compound & symmetry & system & theory & result \\
\hline
tetragonal MoO$_6$Te & #123 & at 2.5 GPa & TPSS & electronic density of states near the Fermi level (within about 0.2 eV) 0.058 states/eV per atom \\
tetragonal titanium nickel silicide TiNiSi$_2$ & #123 & - & LAK & electronic density of states near the Fermi level (within about 0.2 eV) 0.462 states/eV per atom; average Fermi velocity 4.515 10⁵ m/s \\